Calculated properties

Calculations on SbBP2 [P-4m2] with DFT-PBEsol yield a formation energy of 0.15 eV per atom.

Calculations on ordered PbGeSe1.5Te1.5 [Cm] with PET-OMat-S (machine-learned potential) (remark: doubtful: it includes the strain energy of another functional's geometry) yield a formation energy of -0.15 eV per atom.

With DFT (LDA), we obtain for Si2N2O [Cmc21] (remark: doubtful: it includes the strain energy of another functional's geometry) a formation energy of -1.91 eV per atom. In the lab, it shows a formation enthalpy of -925 kJ/mol (sinoite, 298.15 K).

With MACE-MPA-0 (machine-learned potential), we obtain for Ge2Sb2SeTe4 [Cm] a formation energy of -0.11 eV per atom.

Calculations on NbLiNaO2 [P3m1] with MACE-MPA-0 (machine-learned potential) yield a formation energy of -1.75 eV per atom.

With DFT (LDA), we obtain for MgSc2O4 [R3m] (remark: doubtful: it includes the strain energy of another functional's geometry) a formation energy of -3.73 eV per atom.

Calculations on TaSSe [P-3m1] (P-3m1 ordered phase, 25% dissimilar pairs) with PBE+D3(BJ) yield a formation energy of -0.99 eV per atom.

With MACE-MPA-0 (machine-learned potential), we obtain for Sc3Al2N5 [C2/m] a formation energy of -1.59 eV per atom.

With DFT-PBEsol, we obtain for HfCo3 [R-3m] a formation energy of -0.22 eV per atom.

Calculations on Ga2Pd3Ti3B [Amm2] with DFT-r2SCAN (remark: doubtful: it includes the strain energy of another functional's geometry) yield a formation energy of -0.50 eV per atom.

With DFT-PBE, we obtain for Sn2ZrSr3O9 [P-3m1] a formation energy of -2.53 eV per atom.

Calculations on ordered Ge0.75Si0.25S2 [R-3m] with PET-OMAD-S (machine-learned potential) yield a formation energy of -0.38 eV per atom.